We ran r2SCAN meta-GGA on FeSn$_4$ (space group No. 123) and found that its crystal elongation from the Wulff construction is 1.07, its degree of flatness of the equilibrium particle shape is 1, its percentage area of the main crystallographic form in the equilibrium habit is 39 %, its area-averaged γ of the equilibrium crystal shape (ECS) is 0.62 J m⁻², its 5 nm particle formation energy is 0.255 eV atom⁻¹ and its Wulff shape sphericity Ψ is 0.94.
When MgZn7In8P8S8 (space group P1) is calculated with HSE06 hybrid DFT, the net magnetic moment μ is 0.00 μB/atom.